Task: estimate the r²SCAN+SOC result for YPtZnAl2(100) surface (space group I4mm, no. 107) (12.2 Å film).
Answer: D(E) averaged from about 0.2 eV below to about 0.2 eV above E_F 0.609 states/eV per atom

Task: estimate the r²SCAN+rVV10 result for RuRhTe4(001) surface (space group P21/c, no. 14) (12.8 Å film).
Answer: D(E) averaged from about 0.2 eV below to about 0.2 eV above E_F 0.443 states/eV per atom

Q: What does HSE06 give for TaVW4 (space group P4/mmm, no. 123)?
A: The D(E) averaged from about 0.2 eV below to about 0.2 eV above E_F is 0.389 states/eV per atom.

Task: estimate the r2SCAN result for BaNi3P2(100) surface (space group C2/m, no. 12) (19.8 Å film).
Answer: D(E) averaged from about 0.2 eV below to about 0.2 eV above E_F 0.696 states/eV per atom

Task: estimate the HSE12s result for Ti5V7(10-10) surface (space group P-3m1, no. 164) (4.3 Å film).
Answer: D(E) averaged from about 0.2 eV below to about 0.2 eV above E_F 1.058 states/eV per atom

Q: What does HISS+SOC give for TiIrZn2(110) surface (space group F-43m, no. 216) (10.8 Å film) (remark: doubtful: the cell's symmetry or starting geometry may have kept it from a lower structure)?
A: The D(E) averaged from about 0.2 eV below to about 0.2 eV above E_F is 0.428 states/eV per atom.

Q: What does rev-vdW-DF2 give for TaNb2C2 (space group R-3m, no. 166)?
A: The D(E) averaged from about 0.2 eV below to about 0.2 eV above E_F is 0.379 states/eV per atom.

Q: What does PBEsol give for a (100)-oriented film of Ca2Pd2Bi (about 8 Å thick (on the ordered crystal's own axes), with Ba for the outermost Ca) (remark: doubtful)?
A: The D(E) averaged from about 0.2 eV below to about 0.2 eV above E_F is 0.411 states/eV per atom.

Task: estimate the PBEsol result for Hf4InSn(101) surface (space group P4/mcc, no. 124) (8.6 Å film).
Answer: D(E) averaged from about 0.2 eV below to about 0.2 eV above E_F 0.851 states/eV per atom

Task: estimate the PBEsol result for Zr5Se4 (space group I4/m).
Answer: D(E) averaged from about 0.2 eV below to about 0.2 eV above E_F 0.644 states/eV per atom, polycrystalline shear modulus in the Voigt-Reuss-Hill approximation 39.68 GPa, Young's modulus (Voigt–Reuss–Hill average) 102.9 GPa, elastic constant C11 120.1 GPa, elastic constant C12 62.38 GPa and elastic constant C13 60.37 GPa

Q: What does LDA give for CsCl-type YAl?
A: The D(E) averaged from about 0.2 eV below to about 0.2 eV above E_F is 0.382 states/eV per atom and the Fermi-surface average of v_F is 5.369 10⁵ m/s.

Task: estimate the LDA result for ZrTa2Al4 (space group I4/mmm, no. 139).
Answer: D(E) averaged from about 0.2 eV below to about 0.2 eV above E_F 0.335 states/eV per atom

Task: estimate the TM result for MnRhNiAl(110) surface (space group F-43m, no. 216) (8.3 Å film).
Answer: D(E) averaged from about 0.2 eV below to about 0.2 eV above E_F 0.513 states/eV per atom, spin polarisation near the Fermi level -15.18 % and largest local spin magnetic moment μ_spin 3.822 Bohr magnetons

Q: What does HSE03 give for Zr2TiVN4 (space group R3m, no. 160)?
A: The D(E) averaged from about 0.2 eV below to about 0.2 eV above E_F is 0.394 states/eV per atom.

Task: estimate the HISS result for Mg2ZrRh(100) surface (space group I4/mmm, no. 139) (8.6 Å film).
Answer: D(E) averaged from about 0.2 eV below to about 0.2 eV above E_F 0.605 states/eV per atom

Q: What does PBEsol give for a (001)-oriented film of Ag4Cu (about 11 Å thick ({103} on the underlying tetragonal axes), with Zn for the outermost Ag)?
A: The D(E) averaged from about 0.2 eV below to about 0.2 eV above E_F is 0.351 states/eV per atom.

Q: What does r2SCAN give for Sc6Ru5Ge(001) surface (space group Immm, no. 71) (20.2 Å film)?
A: The D(E) averaged from about 0.2 eV below to about 0.2 eV above E_F is 0.605 states/eV per atom.

Task: estimate the PBEsol result for SrAuP(100) surface (space group I41md, no. 109) (10.7 Å film).
Answer: D(E) averaged from about 0.2 eV below to about 0.2 eV above E_F 0.277 states/eV per atom

Q: What does LDA give for a (100)-oriented film of ZrPd2Cu (about 8 Å thick ({110} on the underlying tetragonal axes))?
A: The D(E) averaged from about 0.2 eV below to about 0.2 eV above E_F is 0.897 states/eV per atom.

Task: estimate the MS1 result for the (11-20) surface of LaAuSi (space group P-6m2) (10.8 Å film).
Answer: D(E) averaged from about 0.2 eV below to about 0.2 eV above E_F 0.629 states/eV per atom

Q: What does HSE06 give for V2Rh3(110) surface (space group Immm, no. 71) (8.6 Å film)?
A: The D(E) averaged from about 0.2 eV below to about 0.2 eV above E_F is 0.789 states/eV per atom.

Task: estimate the WC result for CaAg2Ga2(100) surface (space group P4/nmm, no. 129) (4.3 Å film) (remark: doubtful).
Answer: D(E) averaged from about 0.2 eV below to about 0.2 eV above E_F 0.673 states/eV per atom

Task: estimate the r2SCAN result for a (001)-oriented film of AuSn4 (about 10 Å thick, with Sb for the outermost Sn).
Answer: D(E) averaged from about 0.2 eV below to about 0.2 eV above E_F 0.310 states/eV per atom

Q: What does r²SCAN+rVV10 give for Fe6CoPt2Ni (space group P4mm)?
A: The D(E) averaged from about 0.2 eV below to about 0.2 eV above E_F is 0.611 states/eV per atom, the spin polarisation near the Fermi level is -58.60 % and the largest local spin magnetic moment μ_spin is 3.326 Bohr magnetons.